Computed values

PET-MAD-S 1.6 (machine-learned potential) predicts that monoclinic TaMo10 [C2/m] has a bulk modulus B of 174 GPa.

PET-MAD-S 1.6 (machine-learned potential) predicts that tetragonal Na2AgCl3 [I4/mmm] has a bulk modulus B of 35 GPa.

EAM (force field) gives tetragonal TaMo8 [I4/mmm] a bulk modulus B of 255 GPa.

MACE-MPA-0 (machine-learned potential) predicts that triclinic Cs2KRbIn4O4 [P1] has a bulk modulus B of 17 GPa.